formula & space group & system & method & remark & result \\
\hline
m-hafnium oxide & - & Sc-Li pair (Sc$_{Hf}$–Li$_{i}$), charge +1, spin 1/2, about C1 symmetry, nucleus: O with 3 Hf at 2.04 to 2.16 Å, 2.73 Å from the atom with the most spin & DD-PBE0 on HSE06 geometries & the sign means little, as η is near 1 & C$_Q$(¹⁷O) 1.03 MHz \\
hafnon (hafnium silicate) & - & La-Si pair (LaHf–SiHf), charge -2, spin 1/2, about C1 symmetry, nucleus: O with 1 Si at 1.63 Å and 1 Hf at 2.09 Å, 2.2 Å from the atom with the most spin & HSE06 & the sign means little, as η is near 1 & C$_Q$(¹⁷O) 3.20 MHz; η$_{EFG}$ 1 \\
alpha-Al2O3 & R-3c & interstitial Pt, charge -1, spin 1/2, about C1 symmetry, nucleus: O with 3 Al at 1.78 to 1.89 Å and 1 Pt at 2.24 Å, 2.24 Å from the atom with the most spin & r2SCAN on HSE06 geometries & this charge is never the stable one & C$_Q$(¹⁷O) -1.45 MHz; integrated spin magnetization in the atom's Voronoi volume 0.109 electrons \\
m-zirconia & - & Ge-Nb pair (GeZr–NbZr), charge 0, spin 1/2, about C1 symmetry, nucleus: O with 1 Ge at 1.84 Å and 2 Zr at 2.07 to 2.17 Å, 1.84 Å from the atom with the most spin & r2SCAN on HSE06 geometries & this charge is never the stable one & C$_Q$(¹⁷O) -3.76 MHz; integrated spin magnetization in the atom's Voronoi volume 0.079 electrons \\
quartz (silica) & #154 & C-Li pair (C$_{Si}$–Li$_{i}$), charge 0, spin 1/2, about C1 symmetry, nucleus: O with 1 C at 1.32 Å and 1 Si at 1.61 Å, 1.32 Å from the atom with the most spin & r2SCAN on HSE06 geometries & - & C$_Q$(¹⁷O) -10.3 MHz; integrated spin magnetization in the atom's Voronoi volume 0.091 electrons \\
ordered Hf$_{0.5}$Zr$_{0.5}$O$_2$ & #7 & Sr-vacancy pair (SrHf–VO), polar orthorhombic phase, Hf and Zr in alternate (001) planes, charge +1, spin 1/2, on the O site with 2 Hf and 1 Zr at a mean 2.11 Å, about C1 symmetry, nucleus: O with 1 Hf at 2.11 Å, 2 Zr at 2.17 to 2.18 Å and 1 Sr at 2.72 Å, 2.67 Å from the atom with the most spin & PBEsol on HSE06 geometries & this charge is never the stable one; the sign means little, as η is near 1 & C$_Q$(¹⁷O) -1.55 MHz \\